crystal & space group & system & functional & work function [eV] & measured \\
\hline
cubic Ti$_2$NbTc & No. 225 & (110) surface plane & r2SCAN & 4.31 & - \\
rhombohedral Ni$_9$Ge & No. 166 & (0001) surface plane & r2SCAN & 4.90 & - \\
tetragonal NiPd$_5$P & No. 123 & (001) surface plane & r2SCAN & 5.24 & - \\
orthorhombic VFeP & No. 62 & (112) surface plane & r2SCAN & 4.48 & - \\
orthorhombic Ni$_3$Pt$_4$ & No. 71 & (701) surface plane & r2SCAN & 5.16 & - \\
orthorhombic LaMn$_2$B$_6$ & No. 71 & (301) surface plane & r2SCAN & 3.63 & - \\
cubic Pd$_2$CdPb & No. 225 & (331) surface plane & r²SCAN+rVV10 & 4.32 & - \\
hexagonal YFe$_3$Si$_2$ & No. 191 & (11$\bar{2}$1) surface plane & r2SCAN & 3.75 & - \\
CrB-type manganese monoboride & - & (010) surface plane & r2SCAN & 3.66 & - \\
tetragonal Mn$_2$Nb$_5$O$_4$ & No. 139 & (114) surface plane, without spin polarization & r2SCAN & 4.35 & - \\
tetragonal PdPt$_9$ & No. 83 & (100) surface plane & r2SCAN & 5.26 & - \\
Heusler Fe$_2$VAl & - & (110) surface plane, without spin polarization & r2SCAN & 4.78 & - \\
orthorhombic Zn$_2$RhO$_4$ & No. 74 & (110) surface plane & r2SCAN & 5.42 & - \\
cubic Fe$_4$GaS$_8$ & No. 216 & (210) surface plane & r2SCAN & 5.63 & - \\
cubic Cr$_3$Co$_2$SiC & No. 227 & (100) surface plane & PBEsol & 4.21 & - \\
rhombohedral BiInSe$_2$ & No. 166 & (10$\bar{1}$4) surface plane & r²SCAN+rVV10 & 4.01 & - \\
hexagonal NbFe$_2$ & No. 180 & (0001) surface plane & r²SCAN+rVV10 & 4.54 & - \\
Ti2(CN2)3 & R-3c & (11-20) surface & r2SCAN & 4.31 & - \\
tetragonal Nb$_2$Tc & No. 139 & (211) surface plane & r2SCAN & 3.71 & - \\
cubic Pt$_2$Al$_3$Si & No. 224 & (111) surface plane & PBEsol & 4.48 & - \\
orthorhombic WMnB & No. 69 & (113) surface plane & r2SCAN & 4.69 & - \\
CdSnSb2 & P21/c & (011) surface & r²SCAN+rVV10 & 4.13 & - \\
WC-type VN & P-6m2 & (11-21) surface & r2SCAN & 3.27 & VN (Fm-3m): work function 2.75 eV (thermionic emission) \\
Ti3BO & Pnma & (121) surface & PBEsol & 3.13 & - \\
monoclinic Cu$_2$GeSb$_2$S$_6$ & No. 8 & (010) surface plane & r²SCAN+rVV10 & 5.04 & - \\
InSn2As & Pmmn & (101) surface & r²SCAN+rVV10 & 4.37 & - \\
tetragonal Ba$_3$Fe$_2$ZrTi$_2$Ge$_2$N$_6$ & No. 129 & (001) surface plane & PBEsol & 1.12 & - \\
orthorhombic Mn$_3$BC & No. 63 & (130) surface plane & r2SCAN & 4.54 & - \\
orthorhombic Zr$_5$N$_6$ & No. 63 & (001) surface plane & r2SCAN & 3.86 & - \\
Mn3B4 & Immm & (114) surface & r2SCAN & 4.44 & - \\
rhombohedral Fe$_5$Co$_2$ & No. 166 & (10$\bar{1}$7) surface plane & r2SCAN & 4.92 & - \\
tetragonal YFe$_2$B$_2$ & No. 139 & (001) surface plane & PBEsol & 1.74 & - \\